Computed values

r²SCAN+SOC gives a (10-10)-oriented intermetallic TaAl surface [#194] (d_slab = 12.6 Å) (remark: doubtful: it includes the strain energy of another functional's geometry) a surface energy of 2.09 J/m2.
r²SCAN+SOC predicts that a lead dopant on a platinum site (PbPt) in Pt3Bi2Se2 (platinum bismuth selenide) [#199] (1 of 12 replaced) has a density of states within about 0.4 eV of the Fermi level of 0.350 states/eV per atom.
r2SCAN gives Y2IrSi2 (yttrium iridium silicide) [#127] a volume of 18.9 Å³/atom.
HISS predicts that intermetallic ZrAuIn [#189] has a density of states within about 0.2 eV of the Fermi level of 0.311 states/eV per atom.